Computed values

compound  symmetry  case  method  computed band gap [eV]
InLiCs$_{2}$Br$_{6}$  Fm$\bar{3}$m, No. 225  under 1.5 GPa  r²SCAN  2.33